DFT results

gas-phase dissociation GaMe(OMe)⁺ → GaMe⁺ + OCH3 by ωB97M-V//ωB97X-D3(BJ) (remark: not checked against measurements) => dissociation energy (T = 0 K) 3.45 eV
beta-Si₃N₄ in P6₃/m, point defect N_Si, charge -2, spin 1/2, about C1 symmetry, nucleus: Si with 4 N at 1.73 to 1.78 Å, 2.76 Å from the atom with the most spin by HSE06 hybrid DFT (remark: the isotropic part lacks core polarization) => smallest-magnitude principal value of the ²⁹Si hyperfine tensor -11.8 MHz, ²⁹Si principal hyperfine coupling constant (intermediate in magnitude) -12.7 MHz, largest-magnitude principal value of the ²⁹Si hyperfine tensor -18.1 MHz